Q: What does PBEsol give for the (10-10) surface plane of C14 Laves phase Tc2Sc (4.5-Å-thick slab)?
A: The specific surface energy is 2.49 J/m^2.

Q: What does r2SCAN give for the (11-20) surface plane of AlMgB4 in P6/mmm, hexagonal (6.1-Å-thick slab)?
A: The specific surface energy is 2.60 J/m^2.

Q: What does PBEsol give for the (11-20) surface plane of SnPd4Sc2Mg in R-3m, rhombohedral (9.1-Å-thick slab)?
A: The specific surface energy is 1.30 J/m^2.

Task: estimate the PBEsol result for the (11-20) surface of CaPtAs in P-6m2 (10.5 Å film).
Answer: specific surface energy 1.14 J/m^2

Q: What does HISS give for the (110) surface of AuSnSb2 in I-42d (9.0 Å film) (remark: doubtful: it includes the strain energy of another functional's geometry)?
A: The specific surface energy is 0.41 J/m^2.

Q: What does rSCAN give for the (001) surface of CsAlSe2 in C2/c (5.5 Å film) (remark: doubtful: it includes the strain energy of another functional's geometry)?
A: The specific surface energy is 0.40 J/m^2.

Task: estimate the HSE06 result for the (11-20) surface plane of WC-type hafnium monosulfide (8.4-Å-thick slab) (remark: doubtful: it includes the strain energy of another functional's geometry).
Answer: specific surface energy 2.06 J/m^2

Task: estimate the PET-OMat-S (machine-learned potential) result for the (110) surface of PdIrTe3 in Cmc21 (8.0 Å film).
Answer: specific surface energy 0.60 J/m^2

Task: estimate the r2SCAN result for the (11-20) surface plane of Zn3HgS3Te in P3m1, trigonal (6.0-Å-thick slab).
Answer: specific surface energy 0.28 J/m^2

Q: What does HISS give for the (110) surface of W5As4 in I4/m (20.3 Å film) (remark: doubtful: it includes the strain energy of another functional's geometry)?
A: The specific surface energy is 1.22 J/m^2.

Q: What does SCAN+rVV10 give for the (11-20) surface plane of ZnLa3N in R-3c, rhombohedral (14.1-Å-thick slab) (remark: doubtful: it includes the strain energy of another functional's geometry)?
A: The specific surface energy is 1.08 J/m^2.

Q: What does HSE06 give for the (100) surface of Na4LiI5 in Immm (4.4 Å film)?
A: The specific surface energy is 0.15 J/m^2.

Task: estimate the r2SCAN result for the (010) surface of ZrNbSi in Pnma (3.6 Å film).
Answer: specific surface energy 2.29 J/m^2

Task: estimate the r2SCAN result for the (11-20) surface plane of HNiOCl in P6_3mc, hexagonal (6.6-Å-thick slab).
Answer: specific surface energy 0.50 J/m^2

Task: estimate the LDA result for the (001) surface of CaRhSn2 in Cmcm (11.2 Å film) (remark: doubtful: it includes the strain energy of another functional's geometry).
Answer: specific surface energy 1.21 J/m^2

Q: What does WC give for the (010) surface plane of AlGa3BAs5 in Cm, monoclinic (3.9-Å-thick slab) (remark: doubtful: it includes the strain energy of another functional's geometry)?
A: The specific surface energy is 0.56 J/m^2.

Q: What does PBEsol give for the (100) surface plane of Sn4Rh3 in C2/m, monoclinic (6.3-Å-thick slab)?
A: The specific surface energy is 1.69 J/m^2.

Task: estimate the PBEsol result for the (100) surface plane of Au2RhY in I-4m2, tetragonal (6.2-Å-thick slab).
Answer: specific surface energy 1.55 J/m^2

Task: estimate the HSE06 result for the (111) surface of Y2FeGa6 in Fm-3m (9.9 Å film) (remark: doubtful: it includes the strain energy of another functional's geometry).
Answer: specific surface energy 1.00 J/m^2

Task: estimate the r2SCAN+rVV10 result for the (010) surface of Co2V2O7 in C2/m (4.2 Å film).
Answer: specific surface energy 0.89 J/m^2

Task: estimate the r2SCAN result for the (110) surface plane of NiRuY2 in P4/mmm, tetragonal (7.1-Å-thick slab) (remark: doubtful: it includes the strain energy of another functional's geometry).
Answer: specific surface energy 1.59 J/m^2

Task: estimate the optB88-vdW result for the (010) surface plane of IrCs3F6 in C2/m, monoclinic (12.8-Å-thick slab) (remark: doubtful: it includes the strain energy of another functional's geometry).
Answer: specific surface energy 0.40 J/m^2

Q: What does LDA give for the (100) surface plane of MoZrGe in Pnma, orthorhombic (10.5-Å-thick slab) (remark: doubtful: it includes the strain energy of another functional's geometry)?
A: The specific surface energy is 2.96 J/m^2.

Q: What does HSE06 give for the (100) surface plane of NiSrAs2 in Cmcm, orthorhombic (8.7-Å-thick slab) (remark: doubtful: it includes the strain energy of another functional's geometry)?
A: The specific surface energy is 0.82 J/m^2.